Relaxed structures from a DFT study of interstitial O near the interface of SiO2 on Si(110)

They can include metastable forms and reference structures, such as a clean host or a free molecule. Learned potentials proposed many of the starting structures, and made any amorphous part.

A periodic cell (H6O74Si152, charge +1, net moment 1 μB), relaxed in r2SCAN:
232
Lattice="10.8886 0 0 0 11.5491 0 -0.1241 0.8352 31.0585" pbc="T T T"
O 7.728 11.079 0.443
Si 1.524 0.324 0.602
Si 7.873 2.344 0.604
Si 1.487 4.128 0.551
Si 7.977 6.136 0.638
Si 1.498 7.892 0.631
Si 2.9 6.038 0.69
Si 2.753 9.877 0.698
Si 6.485 0.5 0.789
Si 2.881 2.253 0.751
Si 8.357 9.629 0.752
Si 6.645 4.269 0.851
Si 6.677 8.039 0.894
Si 9.475 2.206 2.402
Si 0.014 4.113 2.446
Si 0.017 0.298 2.469
Si 9.526 6.048 2.456
Si 0.083 7.903 2.55
Si 4.079 6.032 2.721
Si 9.657 9.838 2.656
Si 3.999 9.87 2.696
Si 5.347 0.228 2.776
Si 4.062 2.202 2.765
Si 5.413 4.116 2.797
Si 5.391 7.979 2.807
Si 8.199 2.188 4.44
Si 1.295 0.287 4.49
Si 1.291 4.12 4.474
Si 8.202 6.039 4.462
Si 1.339 7.938 4.544
Si 8.214 9.881 4.537
Si 6.839 0.262 4.567
Si 2.652 2.2 4.603
Si 6.851 4.119 4.606
Si 2.68 6.016 4.582
Si 6.844 7.969 4.618
Si 2.644 9.89 4.582
Si -0.018 0.265 6.45
Si 9.507 2.191 6.415
Si -0.026 4.113 6.429
Si 9.508 6.046 6.433
Si 5.448 0.261 6.475
Si 4.072 2.194 6.484
Si 5.454 4.105 6.499
Si 4.079 6.03 6.478
Si -0.017 7.956 6.469
Si 5.437 7.961 6.505
Si 4.062 9.898 6.473
Si 9.518 9.894 6.487
Si 1.35 0.272 8.379
Si 6.782 0.268 8.408
Si 2.718 2.188 8.404
Si 8.152 2.183 8.356
Si 1.346 4.119 8.359
Si 6.79 4.116 8.422
Si 2.718 6.034 8.394
Si 8.146 6.04 8.366
Si 1.353 7.968 8.394
Si 6.779 7.971 8.434
Si 2.718 9.888 8.41
Si 8.149 9.885 8.404
Si 4.061 2.196 10.335
Si 9.511 2.193 10.284
Si -0.016 4.116 10.286
Si 5.429 4.114 10.34
Si 4.065 6.047 10.326
Si 9.509 6.051 10.29
Si -0.005 7.964 10.325
Si 9.515 9.893 10.32
Si -0.01 11.81 10.309
Si 5.427 11.812 10.334
Si 5.429 7.966 10.363
Si 4.06 9.896 10.353
Si 2.689 2.189 12.247
Si 8.149 2.188 12.21
Si 1.335 4.13 12.219
Si 2.705 6.046 12.241
Si 8.153 6.048 12.218
Si 8.165 9.89 12.248
Si 6.79 11.811 12.248
Si 6.791 4.125 12.255
Si 1.338 7.976 12.272
Si 6.789 7.984 12.293
Si 2.706 9.892 12.288
Si 1.333 11.815 12.25
Si 4.07 2.183 14.146
Si 9.52 2.194 14.117
Si -0.022 4.119 14.142
Si 4.086 6.069 14.147
Si 9.502 6.061 14.142
Si 5.416 4.109 14.17
Si -0.015 7.973 14.21
Si 5.423 7.991 14.229
Si 4.039 9.905 14.245
Si 9.501 9.893 14.188
Si -0.018 11.814 14.182
Si 5.424 11.817 14.168
Si 8.209 2.202 16.05
Si 1.457 4.108 15.976
Si 2.716 6.066 16.038
Si 8.073 6.051 16.007
Si 2.772 2.163 16.091
Si 6.778 4.098 16.081
Si 8.082 9.905 16.071
Si 1.321 11.851 16.126
Si 6.784 11.857 16.081
Si 1.301 7.972 16.181
Si 6.708 7.993 16.214
Si 2.674 9.901 16.2
Si 9.499 5.943 17.834
Si 0.172 4.194 17.88
Si 4.117 2.184 18.039
Si 9.627 2.335 17.957
Si 5.445 4.118 18.04
Si 4.023 5.998 17.979
Si 10.682 7.962 18.03
Si 9.416 9.961 17.98
Si 5.465 11.803 18.033
Si -0.054 11.824 18.063
Si 5.283 7.946 18.181
Si 3.992 9.985 18.192
O 8.586 5.521 19.147
H 3.204 2.181 19.221
O 8.579 2.771 19.156
O 1.002 4.341 19.31
O 3.06 5.99 19.308
O 6.362 4.146 19.414
O 8.525 10.076 19.365
O 0.86 11.613 19.413
O 6.449 11.724 19.35
O 6.076 7.668 19.613
O 3.128 10.297 19.571
Si 7.947 4.149 19.741
Si 1.898 5.348 20.222
Si 0.271 7.93 20.325
Si 7.436 10.844 20.281
Si 1.762 10.671 20.382
O 1.013 6.564 20.812
O 1.056 9.274 20.775
H 9.829 7.961 20.956
Si 6.096 8.187 21.143
O 6.643 9.71 21.114
O 8.278 4.135 21.293
O 8.115 11.863 21.33
O 2.539 4.535 21.443
O 4.62 8.233 21.819
O 1.94 11.479 21.755
O 6.975 7.204 22.101
O 3.105 2.118 22.346
O 4.985 3.979 22.36
Si 3.386 3.702 22.511
Si 7.734 0.828 22.819
O 6.642 2.009 22.781
Si 8.734 4.604 22.753
O 9.189 6.166 22.808
Si 2.105 1.003 22.953
O 9.989 3.731 23.247
Si 8.107 7.284 23.277
Si 6.102 3.396 23.395
Si 4.459 8.342 23.431
O 8.422 8.879 23.421
O 0.746 1.717 23.474
O 9.073 1.281 23.571
O 7.384 4.362 23.64
O 7.052 11.182 23.635
O 3.2 9.26 23.814
Si 10.234 2.31 23.988
O 2.957 4.074 24.036
O 4.174 6.854 24.024
O 5.831 8.945 24.065
Si 7.254 9.712 24.223
O 2.747 11.797 24.235
H 0.373 9.294 24.715
O 0.819 10.142 24.679
O 5.333 3.208 24.822
O 7.84 6.881 24.844
Si 2.424 10.306 24.782
Si 3.895 3.767 25.331
Si 3.617 6.64 25.533
O 10.112 2.57 25.593
O 1.995 6.777 25.559
O 7.673 9.858 25.778
O 10.31 7.233 25.916
O 9.099 4.941 26.134
O 4.057 5.188 26.102
Si 8.834 6.537 26.08
O 3.178 2.664 26.256
O 2.94 10.111 26.309
O 4.274 7.812 26.418
H 6.901 12.148 26.612
Si 9.43 3.48 26.745
Si 0.847 7.006 26.665
Si 6.888 10.718 26.918
O 5.389 10.177 26.991
Si 4.077 9.27 27.09
O 8.07 2.856 27.384
O 8.144 7.095 27.429
O 1.261 1.313 27.567
O 1.301 8.267 27.571
Si 2.541 2.292 27.68
O 0.758 5.794 27.704
O 10.396 3.594 28.044
O 9.941 9.236 28.285
O 2.098 3.659 28.431
O 7.575 10.447 28.369
O 9.831 11.838 28.486
O 3.64 1.54 28.606
Si 0.723 4.481 28.615
Si 7.388 3.417 28.743
O 7.31 5.015 28.683
O 3.851 8.948 28.668
Si 0.6 9.105 28.745
O 5.866 2.889 28.824
Si 7.412 6.608 28.772
Si 0.526 12.058 28.762
O 5.919 7.23 28.868
Si 9.079 10.452 28.904
O 1.227 10.595 28.884
Si 4.679 2.19 29.65
Si 4.758 8.038 29.654
O 8.235 3.007 30.079
O 8.297 7.017 30.088
O 0.674 1.286 30.18
O 0.531 4.87 30.177
O 0.692 8.423 30.211
O 3.786 6.999 30.441
O 9.175 10.202 30.507
O 5.299 1.063 30.625
O 3.893 3.234 30.611
H 3.576 10.726 30.623
O 5.489 9.03 30.703
H 5.553 5.14 30.787

A periodic cell (H6O74Si152, charge -1, net moment 1 μB), relaxed in r2SCAN:
232
Lattice="10.8886 0 0 0 11.5491 0 -0.1241 0.8352 31.0585" pbc="T T T"
Si 7.752 9.963 0.462
Si 1.473 4.111 0.611
Si 1.464 7.945 0.648
Si 1.631 0.39 0.726
Si 7.985 2.186 0.683
Si 2.832 6.034 0.682
Si 8.013 6.17 0.651
Si 2.783 9.902 0.733
Si 2.96 2.309 0.848
Si 6.558 0.336 0.895
Si 6.778 4.191 0.892
Si 6.578 8.005 0.859
O 9.202 9.915 1.181
Si 9.553 2.213 2.496
Si 0.022 4.159 2.5
Si 9.564 6.118 2.484
Si 0.168 0.389 2.618
Si 0.161 7.942 2.639
Si 4.072 6.077 2.709
Si 4.03 9.925 2.737
Si 9.834 9.938 2.705
Si 5.355 0.313 2.845
Si 5.47 4.196 2.809
Si 5.389 8.018 2.83
Si 4.117 2.294 2.853
Si 8.221 2.229 4.489
Si 1.317 4.168 4.525
Si 8.238 6.091 4.489
Si 8.258 9.932 4.514
Si 1.404 0.348 4.617
Si 6.874 0.299 4.612
Si 6.89 4.172 4.636
Si 2.726 6.047 4.615
Si 1.408 7.972 4.622
Si 6.879 8.013 4.618
Si 2.7 9.933 4.637
Si 2.71 2.283 4.684
Si 0.009 0.304 6.503
Si 5.478 0.293 6.513
Si 4.127 2.239 6.546
Si 9.537 2.223 6.456
Si 5.502 4.146 6.536
Si -0.007 4.151 6.466
Si 4.128 6.056 6.505
Si 9.54 6.082 6.463
Si 0.012 7.992 6.508
Si 5.479 7.992 6.517
Si 4.114 9.92 6.519
Si 9.553 9.924 6.485
Si 1.378 0.282 8.422
Si 6.814 0.28 8.438
Si 2.736 2.205 8.435
Si 8.171 2.201 8.382
Si 1.374 4.131 8.386
Si 2.739 6.05 8.404
Si 8.17 6.063 8.386
Si 1.382 7.979 8.424
Si 6.81 7.983 8.448
Si 2.738 9.903 8.432
Si 8.172 9.902 8.402
Si 6.829 4.134 8.455
Si 9.531 2.186 10.301
Si -0.009 4.115 10.295
Si 5.435 4.112 10.349
Si 4.082 6.041 10.333
Si 9.529 6.047 10.305
Si 0.005 7.961 10.338
Si 9.533 9.883 10.322
Si -0.004 11.806 10.329
Si 5.433 11.808 10.342
Si 4.078 2.19 10.359
Si 5.436 7.965 10.36
Si 4.076 9.888 10.369
Si 8.146 2.164 12.205
Si 1.338 4.105 12.224
Si 2.703 6.023 12.236
Si 8.15 6.025 12.217
Si 8.161 9.866 12.235
Si 2.686 2.168 12.25
Si 6.795 4.098 12.26
Si 1.343 7.949 12.279
Si 6.791 7.956 12.287
Si 2.703 9.869 12.288
Si 1.339 11.788 12.263
Si 6.795 11.785 12.25
Si 4.064 2.138 14.147
Si 9.513 2.149 14.107
Si -0.038 4.078 14.133
Si 4.077 6.022 14.14
Si 9.492 6.016 14.14
Si 5.403 4.066 14.163
Si -0.032 7.932 14.2
Si 5.406 7.949 14.21
Si 9.493 9.85 14.174
Si 4.032 9.861 14.24
Si -0.031 11.771 14.178
Si 5.413 11.776 14.156
Si 8.191 2.148 16.029
Si 1.438 4.048 15.965
Si 2.692 6.009 16.021
Si 8.054 6.001 16
Si 8.066 9.856 16.05
Si 2.751 2.108 16.08
Si 6.766 4.043 16.072
Si 1.302 11.794 16.125
Si 6.767 11.803 16.07
Si 1.285 7.915 16.163
Si 6.691 7.941 16.186
Si 2.65 9.845 16.184
Si 9.477 5.883 17.822
Si 9.608 2.271 17.928
Si 0.146 4.136 17.859
Si 4.096 2.129 18.025
Si 5.426 4.061 18.019
Si 4 5.937 17.952
Si 10.664 7.905 18.008
Si 9.396 9.9 17.955
Si 5.428 11.741 18.004
Si 5.259 7.887 18.129
Si 10.813 11.764 18.056
Si 3.96 9.923 18.17
O 8.546 2.698 19.125
H 3.196 2.133 19.219
O 8.578 5.454 19.153
O 0.968 4.287 19.303
O 3.048 5.926 19.299
O 8.488 9.994 19.341
O 6.391 11.641 19.343
O 6.337 4.092 19.408
O 0.826 11.562 19.428
O 6.083 7.592 19.552
O 3.101 10.236 19.566
Si 7.925 4.077 19.708
Si 1.871 5.298 20.196
Si 7.399 10.764 20.243
Si 0.249 7.877 20.291
Si 1.737 10.612 20.373
O 0.997 6.518 20.799
O 1.027 9.218 20.781
H 9.81 7.903 20.934
Si 6.059 8.091 21.079
O 6.613 9.619 21.091
O 8.263 4.026 21.267
O 8.095 11.819 21.26
O 2.495 4.487 21.435
O 4.547 8.106 21.701
O 1.923 11.407 21.764
O 6.914 7.092 22.056
O 3.062 2.07 22.334
O 4.946 3.931 22.336
Si 3.346 3.654 22.49
Si 7.707 0.788 22.742
Si 8.721 4.525 22.71
O 9.169 6.088 22.749
O 6.612 1.969 22.76
Si 2.084 0.941 22.95
O 9.969 3.657 23.229
Si 8.071 7.19 23.209
Si 4.349 8.268 23.302
O 8.372 8.792 23.293
Si 6.077 3.365 23.363
O 9.027 1.219 23.549
O 0.711 1.623 23.483
O 6.996 11.106 23.469
O 7.365 4.322 23.6
O 3.142 9.247 23.708
O 5.743 8.865 23.873
Si 10.2 2.238 23.981
O 2.92 4.022 24.019
O 4.003 6.824 23.967
Si 7.164 9.622 24.022
O 2.765 11.769 24.239
H 0.475 9.245 24.656
O 5.321 3.226 24.802
O 7.835 6.835 24.794
Si 2.497 10.269 24.792
O 0.89 10.085 24.861
Si 3.876 3.771 25.31
Si 3.598 6.682 25.537
O 10.086 2.522 25.582
O 7.465 9.752 25.59
O 2.018 7.008 25.76
H 5.997 11.884 25.783
O 10.283 7.194 25.911
O 9.075 4.905 26.099
O 3.986 5.204 26.064
Si 8.805 6.502 26.057
O 3.219 2.675 26.277
O 4.478 7.789 26.308
O 3.176 10.068 26.259
Si 6.662 10.813 26.527
Si 9.46 3.469 26.744
Si 0.769 7.14 26.784
Si 4.206 9.161 27.125
O 8.134 2.842 27.438
O 8.113 7.069 27.405
O 5.564 9.985 27.374
O 7.792 11.432 27.463
O 1.353 1.405 27.664
Si 2.629 2.383 27.742
O 0.92 8.469 27.673
O 0.784 5.927 27.825
O 10.493 3.658 27.977
O 2.182 3.783 28.427
O 9.637 9.658 28.476
Si 0.773 4.548 28.643
O 3.75 8.674 28.603
Si 8.807 11.048 28.628
O 9.88 12.25 28.625
O 3.738 1.642 28.653
Si 7.498 3.393 28.826
O 7.537 4.992 28.78
Si 7.448 6.587 28.798
O 5.946 2.968 28.905
O 5.895 7.059 28.879
Si 0.289 9.331 28.874
Si 0.575 12.249 28.893
O 1.109 10.725 28.981
Si 4.68 7.824 29.639
Si 4.773 2.244 29.736
O 7.902 10.936 29.935
O 8.329 2.9 30.138
O 8.306 7.111 30.083
O 0.532 4.831 30.216
O 0.8 1.458 30.298
O 0.4 8.633 30.332
O 3.701 6.787 30.405
O 5.401 1.077 30.644
H 3.591 10.761 30.642
O 3.97 3.267 30.698
O 5.326 8.84 30.703
H 5.701 5.065 30.813

A periodic cell (H6O74Si152), relaxed in r2SCAN:
232
Lattice="10.8886 0 0 0 11.5491 0 -0.1241 0.8352 31.0585" pbc="T T T"
Si 1.672 0.457 0.544
Si 1.517 4.11 0.541
Si 7.95 2.118 0.61
Si 7.949 6.045 0.631
Si 3.034 2.303 0.693
Si 2.831 6.057 0.673
Si 1.404 7.921 0.676
Si 2.706 9.897 0.714
Si 6.618 0.184 0.838
Si 6.694 4.096 0.843
Si 6.599 7.955 0.824
Si 7.943 9.817 0.758
O 10.45 10.688 2.186
Si 9.51 2.217 2.433
Si 0.041 4.083 2.442
Si 9.5 5.936 2.448
Si 0.273 0.574 2.454
Si 10.861 7.79 2.567
Si 9.348 9.56 2.59
Si 4.062 6.03 2.686
Si 3.989 9.886 2.691
Si 5.349 0.245 2.771
Si 4.077 2.218 2.776
Si 5.423 4.123 2.781
Si 5.364 7.982 2.784
Si 1.359 0.347 4.549
Si 8.196 2.174 4.452
Si 1.296 4.132 4.483
Si 8.187 6.01 4.465
Si 1.289 7.959 4.531
Si 6.823 0.251 4.578
Si 2.698 2.252 4.638
Si 6.84 4.097 4.609
Si 2.659 6.048 4.558
Si 6.804 7.927 4.613
Si 2.626 9.905 4.571
Si 8.15 9.853 4.589
Si 9.503 2.191 6.424
Si 10.855 4.119 6.432
Si 9.501 6.041 6.432
Si -0.026 0.278 6.456
Si 5.43 0.265 6.481
Si 4.092 2.21 6.516
Si 5.453 4.124 6.509
Si 4.055 6.028 6.468
Si 5.413 7.952 6.505
Si 10.861 7.957 6.478
Si 4.05 9.888 6.464
Si 9.519 9.889 6.491
Si 1.346 0.265 8.382
Si 6.778 0.265 8.406
Si 2.705 2.193 8.411
Si 8.139 2.192 8.358
Si 1.338 4.114 8.362
Si 6.792 4.124 8.426
Si 2.704 6.034 8.393
Si 8.142 6.051 8.368
Si 1.35 7.962 8.395
Si 6.777 7.97 8.423
Si 2.71 9.89 8.405
Si 8.144 9.893 8.404
Si 4.059 2.192 10.334
Si 9.506 2.188 10.28
Si -0.027 4.119 10.285
Si 5.421 4.118 10.338
Si 4.064 6.044 10.319
Si 9.509 6.051 10.286
Si -0.009 7.968 10.324
Si 4.06 9.891 10.342
Si 9.514 9.888 10.318
Si -0.018 11.814 10.308
Si 5.42 11.815 10.329
Si 5.425 7.97 10.353
Si 2.684 2.192 12.242
Si 8.144 2.188 12.205
Si 1.334 4.126 12.212
Si 6.791 4.12 12.248
Si 2.702 6.047 12.235
Si 8.149 6.049 12.211
Si 8.161 9.89 12.243
Si 1.334 11.81 12.244
Si 6.791 11.805 12.239
Si 1.34 7.972 12.265
Si 6.788 7.978 12.281
Si 2.703 9.894 12.275
Si 4.072 2.178 14.136
Si 9.523 2.187 14.107
Si -0.023 4.118 14.134
Si 4.085 6.063 14.142
Si 9.504 6.054 14.13
Si 5.414 4.108 14.162
Si -0.017 7.971 14.201
Si 5.42 7.989 14.215
Si 4.041 9.899 14.227
Si 9.502 9.886 14.18
Si -0.02 11.81 14.173
Si 5.422 11.816 14.155
Si 8.212 2.195 16.039
Si 1.459 4.101 15.967
Si 8.077 6.047 15.995
Si 2.717 6.061 16.037
Si 2.771 2.159 16.078
Si 6.785 4.09 16.069
Si 8.082 9.901 16.063
Si 1.325 11.843 16.115
Si 6.786 11.85 16.067
Si 1.303 7.963 16.168
Si 6.71 7.983 16.196
Si 2.674 9.894 16.181
Si 9.503 5.936 17.818
Si 9.633 2.326 17.943
Si 0.174 4.188 17.869
Si 4.119 2.175 18.024
Si 5.452 4.106 18.024
Si 4.029 5.982 17.976
Si 10.684 7.958 18.018
Si 9.419 9.957 17.968
Si 5.461 11.794 18.012
Si -0.049 11.817 18.051
Si 5.29 7.933 18.16
Si 3.997 9.968 18.164
O 8.588 2.762 19.149
O 8.585 5.516 19.132
H 3.213 2.181 19.212
O 1 4.332 19.306
O 3.087 5.952 19.325
O 6.436 11.71 19.339
O 6.365 4.132 19.407
O 8.534 10.082 19.362
O 0.863 11.602 19.408
O 3.131 10.272 19.548
O 6.1 7.667 19.591
Si 7.951 4.143 19.72
Si 1.901 5.329 20.22
Si 0.278 7.918 20.306
Si 7.435 10.845 20.265
Si 1.772 10.653 20.36
O 1.026 6.557 20.803
O 1.06 9.263 20.77
H 9.841 7.945 20.951
Si 6.105 8.183 21.118
O 6.656 9.705 21.11
O 8.285 4.139 21.275
O 8.101 11.882 21.31
O 2.509 4.51 21.46
O 1.978 11.459 21.733
O 4.615 8.218 21.771
O 6.972 7.203 22.095
O 3.128 2.098 22.361
O 4.968 3.993 22.365
Si 3.374 3.689 22.521
Si 8.741 4.61 22.73
Si 7.716 0.839 22.798
O 6.623 2.021 22.786
O 9.19 6.174 22.807
Si 2.108 0.982 22.932
O 9.991 3.732 23.225
Si 8.093 7.276 23.281
O 0.73 1.699 23.393
Si 6.1 3.42 23.389
Si 4.425 8.339 23.377
O 8.402 8.871 23.454
O 9.049 1.291 23.565
O 7.389 4.377 23.614
O 7.028 11.178 23.586
O 3.177 9.277 23.745
Si 10.24 2.302 23.948
O 4.098 6.86 23.977
O 5.796 8.94 24.017
O 2.942 4.042 24.052
Si 7.209 9.716 24.201
O 2.698 11.782 24.245
H 0.339 9.251 24.622
O 0.774 10.105 24.607
Si 2.376 10.272 24.744
O 5.354 3.273 24.831
O 7.816 6.85 24.841
Si 3.903 3.796 25.344
Si 3.602 6.697 25.516
O 10.182 2.554 25.556
O 2 6.964 25.637
O 7.554 9.911 25.769
O 10.279 7.181 25.92
O 9.094 4.891 26.107
O 4 5.236 26.088
Si 8.806 6.483 26.074
O 3.273 2.682 26.313
O 4.383 7.849 26.326
O 2.862 10.018 26.274
H 6.629 12.247 26.273
Si 9.499 3.448 26.718
Si 0.801 7.056 26.718
Si 6.745 10.887 26.797
O 5.291 10.262 27.038
Si 4.054 9.256 27.058
O 8.171 2.781 27.37
O 8.113 7.023 27.426
O 1.362 1.321 27.573
Si 2.639 2.293 27.734
O 0.869 5.788 27.691
O 1.014 8.334 27.668
O 10.488 3.6 27.994
O 7.481 10.902 28.235
O 9.858 12.052 28.411
O 2.181 3.654 28.493
O 9.69 9.447 28.483
Si 0.797 4.482 28.613
O 3.79 8.813 28.596
O 3.71 1.505 28.661
Si 7.482 3.313 28.736
O 7.384 4.912 28.695
O 5.974 2.756 28.769
Si 7.386 6.512 28.77
O 5.859 7.065 28.837
Si 0.362 9.202 28.847
Si 0.545 12.148 28.766
O 1.115 10.637 28.932
Si 8.926 10.813 28.903
Si 4.68 7.889 29.591
Si 4.831 2.081 29.671
O 8.312 2.873 30.072
O 8.256 6.967 30.074
O 0.715 1.388 30.17
O 0.549 4.866 30.165
O 0.47 8.518 30.306
O 3.672 6.891 30.376
O 8.81 10.832 30.51
O 5.487 0.911 30.57
O 4.138 3.179 30.642
O 5.39 8.874 30.647
H 3.522 10.645 30.632
H 5.618 5.035 30.771

A periodic cell (H6O74Si152), relaxed in r2SCAN:
232
Lattice="10.8886 0 0 0 11.5491 0 -0.1241 0.8352 31.0585" pbc="T T T"
Si 1.625 0.364 0.507
Si 1.538 4.1 0.524
Si 7.956 2.172 0.619
Si 2.928 6.022 0.621
Si 7.99 6.093 0.629
Si 1.54 7.874 0.556
Si 2.786 9.877 0.641
Si 2.981 2.243 0.721
Si 8.11 9.944 0.713
Si 6.659 0.227 0.846
Si 6.703 4.146 0.846
Si 6.717 8.046 0.836
Si 9.82 9.917 2.292
Si 0.156 0.363 2.359
Si 9.53 2.184 2.416
Si 0.032 4.122 2.427
Si 9.545 6.067 2.433
Si 0.129 7.909 2.427
Si 4.075 6.056 2.683
Si 3.997 9.89 2.671
Si 5.357 0.25 2.772
Si 4.058 2.209 2.784
Si 5.405 4.129 2.771
Si 5.398 8.009 2.761
O 9.149 9.966 3.768
Si 8.184 2.178 4.447
Si 1.274 0.27 4.481
Si 1.282 4.132 4.469
Si 2.644 6.058 4.549
Si 8.191 6.062 4.453
Si 1.281 7.984 4.508
Si 2.621 2.201 4.611
Si 6.846 4.124 4.583
Si 2.635 9.901 4.562
Si 6.732 0.311 4.656
Si 6.751 7.938 4.654
Si 7.988 9.908 4.897
Si 10.817 0.262 6.447
Si 9.481 2.196 6.423
Si 10.833 4.128 6.423
Si 9.478 6.053 6.433
Si 5.351 0.302 6.539
Si 4.008 2.228 6.515
Si 5.422 4.125 6.481
Si 4.015 6.026 6.479
Si 5.36 7.952 6.537
Si 10.818 7.982 6.465
Si 4.018 9.899 6.481
Si 9.454 9.897 6.686
Si 1.31 0.275 8.374
Si 6.737 0.283 8.441
Si 2.656 2.211 8.429
Si 8.111 2.199 8.36
Si 1.289 4.124 8.374
Si 6.751 4.123 8.415
Si 2.663 6.035 8.403
Si 8.107 6.051 8.366
Si 1.312 7.967 8.386
Si 2.668 9.896 8.412
Si 6.733 7.964 8.453
Si 8.079 9.896 8.548
Si 4.019 2.202 10.348
Si 9.471 2.192 10.287
Si 5.39 4.122 10.338
Si 10.82 4.126 10.298
Si 4.024 6.042 10.33
Si 9.468 6.054 10.292
Si 10.845 7.968 10.328
Si 4.025 9.894 10.348
Si 10.838 11.82 10.313
Si 5.381 7.966 10.375
Si 9.486 9.892 10.404
Si 5.378 11.826 10.354
Si 8.112 2.19 12.212
Si 1.297 4.128 12.224
Si 2.669 6.044 12.248
Si 8.115 6.052 12.22
Si 1.304 11.814 12.248
Si 2.65 2.199 12.257
Si 6.759 4.122 12.252
Si 1.31 7.97 12.269
Si 6.754 7.979 12.298
Si 2.67 9.896 12.281
Si 8.127 9.892 12.302
Si 6.758 11.808 12.258
Si 4.043 2.18 14.149
Si 9.494 2.186 14.11
Si -0.054 4.118 14.146
Si 9.475 6.054 14.135
Si 5.389 4.107 14.171
Si 4.058 6.059 14.151
Si -0.044 7.969 14.208
Si 5.387 7.987 14.227
Si 4.011 9.898 14.233
Si 9.478 9.885 14.216
Si -0.046 11.812 14.181
Si 5.39 11.818 14.169
Si 8.187 2.193 16.041
Si 1.434 4.098 15.977
Si 8.052 6.046 16
Si 2.695 6.055 16.047
Si 2.749 2.159 16.093
Si 6.762 4.088 16.079
Si 8.054 9.898 16.086
Si 1.302 11.843 16.123
Si 6.761 11.848 16.075
Si 1.285 7.957 16.17
Si 6.684 7.98 16.203
Si 2.648 9.892 16.186
Si 9.483 5.934 17.818
Si 9.611 2.32 17.941
Si 0.152 4.184 17.879
Si 4.099 2.172 18.039
Si 5.433 4.103 18.039
Si 4.008 5.977 17.986
Si 10.672 7.951 18.021
Si 9.405 9.945 17.973
Si 5.439 11.788 18.018
Si -0.07 11.812 18.059
Si 5.268 7.929 18.163
Si 3.975 9.963 18.167
O 8.551 2.755 19.133
O 8.557 5.517 19.128
H 3.194 2.178 19.228
O 0.977 4.329 19.317
O 3.067 5.945 19.335
O 6.423 11.692 19.337
O 6.344 4.133 19.425
O 8.524 10.053 19.367
O 0.842 11.6 19.416
O 6.092 7.664 19.587
O 3.111 10.267 19.551
Si 7.935 4.139 19.717
Si 1.882 5.324 20.231
Si 0.265 7.915 20.311
Si 7.429 10.831 20.259
Si 1.754 10.651 20.366
O 1.01 6.554 20.814
O 1.041 9.262 20.778
H 9.823 7.942 20.945
Si 6.1 8.175 21.115
O 6.651 9.698 21.114
O 8.316 4.124 21.262
O 8.115 11.878 21.279
O 2.493 4.503 21.47
O 1.97 11.458 21.738
O 4.61 8.213 21.765
O 6.968 7.192 22.089
O 4.969 3.994 22.342
O 3.132 2.095 22.37
Si 3.377 3.687 22.52
O 6.642 2.034 22.737
Si 8.759 4.611 22.715
Si 7.727 0.845 22.762
O 9.202 6.176 22.784
Si 2.112 0.977 22.939
O 10.002 3.734 23.231
Si 8.101 7.272 23.264
O 0.739 1.697 23.407
Si 6.115 3.426 23.352
Si 4.433 8.337 23.372
O 8.407 8.869 23.417
O 9.057 1.289 23.536
O 7.027 11.185 23.541
O 7.397 4.389 23.585
O 3.178 9.258 23.753
Si 10.241 2.298 23.946
O 4.145 6.855 23.98
O 5.803 8.951 23.998
O 2.971 4.047 24.058
Si 7.219 9.725 24.156
O 2.706 11.769 24.246
H 0.351 9.235 24.644
O 0.783 10.092 24.63
O 5.39 3.264 24.8
O 7.841 6.852 24.829
Si 2.386 10.261 24.753
Si 3.953 3.795 25.333
Si 3.647 6.685 25.516
O 10.16 2.53 25.554
O 2.04 6.919 25.613
O 7.578 9.933 25.717
O 10.325 7.148 25.855
Si 8.846 6.473 26.047
O 9.104 4.877 26.096
O 4.067 5.23 26.084
H 6.604 0.715 26.178
O 3.346 2.678 26.308
O 4.396 7.843 26.343
O 2.881 10.012 26.281
Si 9.498 3.436 26.719
Si 0.833 7.027 26.677
Si 6.751 10.915 26.723
O 5.315 10.268 26.995
Si 4.082 9.259 27.061
O 8.166 2.793 27.389
O 8.211 7.037 27.418
O 1.43 1.319 27.515
O 1.038 8.322 27.606
Si 2.696 2.295 27.719
O 0.88 5.777 27.672
O 10.51 3.582 27.978
O 7.513 10.957 28.143
O 9.918 12.058 28.265
O 9.714 9.456 28.419
O 2.209 3.65 28.47
Si 0.818 4.467 28.593
O 3.86 8.848 28.617
O 3.752 1.504 28.66
O 7.414 4.951 28.682
Si 0.59 12.137 28.681
O 5.973 2.822 28.817
Si 7.49 3.352 28.752
Si 7.47 6.549 28.762
O 5.969 7.158 28.817
Si 0.386 9.197 28.779
Si 8.964 10.848 28.782
O 1.151 10.625 28.857
Si 4.8 7.96 29.604
Si 4.846 2.088 29.695
O 0.729 1.352 30.104
O 8.329 2.919 30.083
O 0.575 4.856 30.144
O 8.333 6.976 30.08
O 0.513 8.513 30.236
O 3.853 6.904 30.393
O 8.849 10.928 30.381
O 5.534 0.921 30.575
O 5.522 8.972 30.635
H 3.644 10.708 30.594
O 4.099 3.133 30.682
H 5.652 5.049 30.75
